According to r²SCAN, Ni2Cu3 in No. 71 (-1% (100) biaxial strain) has a net magnetization of 0.18 Bohr magnetons per atom.
At the BLYP level, LaSb in P4/mmm shows a N(E) within ~0.2 eV of E_F of 0.647 states/eV per atom and an average electron speed at the Fermi level of 3.187 10⁵ m/s.
According to rev-vdW-DF2, Sn4S2OSe3Te2 in No. 6 (+1.6% (001) biaxial strain) has a N(E) within ~0.4 eV of E_F of 0.296 states/eV per atom, an E_strained − E_unstrained of 4.147 meV/atom and a mean in-plane stress (negative in compression) of 1.576 GPa.
According to EAM (force field), CoNiCu in No. 129 has a modulus of rigidity (Hill average) of 67.22 GPa, a Hill-averaged Young's modulus of 175.0 GPa, an elastic modulus C11 of 265.2 GPa, an elastic modulus C12 of 59.30 GPa, an elastic modulus C13 of 122.0 GPa and an elastic modulus C33 of 187.8 GPa.